First-principles data

the bands' velocities (r2SCAN, with PBEsol's spin-orbit correction) predicts that LiPaPd6 (space group P4/mmm) has an unscreened free-carrier plasma energy (r2SCAN meta-GGA, any SOC correction included) of 3.55 eV. the bands' velocities (r2SCAN, with PBEsol's spin-orbit correction) gives Y3HfN4 (space group Cmmm, No. 65) an unscreened free-carrier plasma energy (r2SCAN meta-GGA, any SOC correction included) of 4.90 eV. the bands' velocities (r2SCAN, with PBEsol's spin-orbit correction) gives Hf2Pd (space group I4/mmm, No. 139) an unscreened free-carrier plasma energy (r2SCAN meta-GGA, any SOC correction included) of 4.66 eV. the bands' velocities (r2SCAN, with PBEsol's spin-orbit correction) predicts that HfNiBe4 (space group P-6m2, No. 187) has an unscreened free-carrier plasma energy (r2SCAN meta-GGA, any SOC correction included) of 4.46 eV. the bands' velocities (r2SCAN, with PBEsol's spin-orbit correction) gives Hf2NbAl (space group P4/mmm) (spin-orbit: if heavy) an unscreened free-carrier plasma energy (r2SCAN meta-GGA, any SOC correction included) of 4.48 eV. the bands' velocities (r2SCAN, with PBEsol's spin-orbit correction) predicts that Pd8In2Te (space group P4/mmm, No. 123) has an unscreened free-carrier plasma energy (r2SCAN meta-GGA, any SOC correction included) of 3.04 eV. the bands' velocities (r2SCAN, with PBEsol's spin-orbit correction) predicts that SrHgAl (space group Pnma) (spin-orbit: if heavy) has an unscreened free-carrier plasma energy (r2SCAN meta-GGA, any SOC correction included) of 3.10 eV. the bands' velocities (r2SCAN, with PBEsol's spin-orbit correction) gives Ge2Te3 (space group P-3m1, No. 164) an unscreened free-carrier plasma energy (r2SCAN meta-GGA, any SOC correction included) of 4.29 eV. the bands' velocities (r2SCAN, with PBEsol's spin-orbit correction) gives LiSn2Te3 (space group P-3m1, No. 164) (spin-orbit: if heavy) an unscreened free-carrier plasma energy (r2SCAN meta-GGA, any SOC correction included) of 3.13 eV. the bands' velocities (r2SCAN, with PBEsol's spin-orbit correction) gives MgPt5Si (space group P4/mmm, No. 123) an unscreened free-carrier plasma energy (r2SCAN meta-GGA, any SOC correction included) of 4.34 eV. the bands' velocities (r2SCAN, with PBEsol's spin-orbit correction) predicts that W2B (space group I4/m, No. 87) (spin-orbit: if heavy) has an unscreened free-carrier plasma energy (r2SCAN meta-GGA, any SOC correction included) of 4.91 eV. the bands' velocities (r2SCAN, with PBEsol's spin-orbit correction) predicts that HfSi2 (space group Fddd) (spin-orbit: if heavy) has an unscreened free-carrier plasma energy (r2SCAN meta-GGA, any SOC correction included) of 5.83 eV. the bands' velocities (r2SCAN, with PBEsol's spin-orbit correction) predicts that Hf3Cu4Ge2 (space group P-62m, No. 189) has an unscreened free-carrier plasma energy (r2SCAN meta-GGA, any SOC correction included) of 2.37 eV. the bands' velocities (r2SCAN, with PBEsol's spin-orbit correction) gives Y2C2Te (space group C2/c, No. 15) an unscreened free-carrier plasma energy (r2SCAN meta-GGA, any SOC correction included) of 1.78 eV. the bands' velocities (r2SCAN, with PBEsol's spin-orbit correction) predicts that Ti3WC4 (space group I4/mmm, No. 139) has an unscreened free-carrier plasma energy (r2SCAN meta-GGA, any SOC correction included) of 5.21 eV. the bands' velocities (r2SCAN, with PBEsol's spin-orbit correction) predicts that Ba2Ta5O9 (space group P4/mmm, No. 123) has an unscreened free-carrier plasma energy (r2SCAN meta-GGA, any SOC correction included) of 3.12 eV. the bands' velocities (r2SCAN, with PBEsol's spin-orbit correction) predicts that LiZr3Te6 (space group P-3m1) has an unscreened free-carrier plasma energy (r2SCAN meta-GGA, any SOC correction included) of 2.43 eV. the bands' velocities (r2SCAN, with PBEsol's spin-orbit correction) predicts that Ir5Pt4 (space group I4/mmm, No. 139) has an unscreened free-carrier plasma energy (r2SCAN meta-GGA, any SOC correction included) of 5.33 eV. the bands' velocities (r2SCAN, with PBEsol's spin-orbit correction) gives Ta4Nb4Re (space group I4/mmm, No. 139) an unscreened free-carrier plasma energy (r2SCAN meta-GGA, any SOC correction included) of 5.51 eV. the bands' velocities (r2SCAN, with PBEsol's spin-orbit correction) gives Sr2PtGa (space group Amm2) (spin-orbit: if heavy) an unscreened free-carrier plasma energy (r2SCAN meta-GGA, any SOC correction included) of 3.66 eV. the bands' velocities (r2SCAN, with PBEsol's spin-orbit correction) gives ScHf3 (space group P63/mmc) an unscreened free-carrier plasma energy (r2SCAN meta-GGA, any SOC correction included) of 3.06 eV. the bands' velocities (r2SCAN, with PBEsol's spin-orbit correction) predicts that YHfGa6 (space group P4/mmm) has an unscreened free-carrier plasma energy (r2SCAN meta-GGA, any SOC correction included) of 5.69 eV. the bands' velocities (r2SCAN, with PBEsol's spin-orbit correction) gives PbSc4Te3 (space group I4/mmm) an unscreened free-carrier plasma energy (r2SCAN meta-GGA, any SOC correction included) of 3.77 eV. the bands' velocities (r2SCAN, with PBEsol's spin-orbit correction) predicts that LiPd8Sb2 (space group Immm, No. 71) has an unscreened free-carrier plasma energy (r2SCAN meta-GGA, any SOC correction included) of 4.33 eV.